First-principles data

Formula  Symmetry  Case  Method  Result
Mo3 Ta1 Ti1  I4mm, #107  -  AM05  formation energy per atom -0.14 eV per atom
F4 Tl2 Zn1  I4/mmm, #139  -  DFT-r2SCAN  electron effective mass 0.46 m_0
LiB  P63/mmc  -  SOGGA  lowest zone-centre optic mode frequency (negative when imaginary) 114.6 1/cm
SrMg2TeO6  R-3  at 10 GPa  QSGW  calculated minimum direct energy gap 8.034 eV
Cs2Ag3H5  C2/m  -  optB86b-vdW  formation energy per atom 0.03 eV per atom
Ca6 S3 Se1 Te2  C2, #5  -  DFT-PBEsol  lowest zone-centre optic mode frequency (negative when imaginary) 87.19 1/cm; average electronic part of the relative permittivity 5.961; direction-averaged n(0) 2.442
SrTiNb2O8  C2/m  on the lattice of SrGeNb2O8  DFT-HSE06  average nearest-neighbor distance 1.887 Å; mean distance between the titanium site and the 6 closest atoms 1.941 Å
HfCu2  P6/mmm  +2.25% biaxial strain in the (0001) plane  DFT-r2SCAN  density of states within about 0.2 eV of the Fermi energy 0.499 states/eV per atom; Fermi-surface average of vF 4.563 10⁵ m/s; average in-plane stress (tensile positive) 4.995 GPa
Sr2PdAl  R3m  -  DFT-PBEsol  lowest zone-centre optic mode frequency (negative when imaginary) 68.60 1/cm; basal-plane resistivity due to electron-phonon scattering at 300 K 27.23 micro-ohm cm; ρph(300 K) along c 29.96 micro-ohm cm; λ 0.335; electronic MFP λe (T = 300 K) 6.682 nm
Co1 Ge1 Mn1 Zr1  F-43m, #216  -  GAM  formation energy per atom -0.20 eV per atom
tetragonal PbTiO3  P4mm, #99  under +3.6% shear between [100] and [001]  DFT (LDA)  calculated minimum direct energy gap 2.489 eV
Al2 As1 Ga1 In1 Sb3  Cm, #8  -  PET-OMat-S (machine-learned potential)  Debye temperature ΘD from the average sound velocity 254.5 K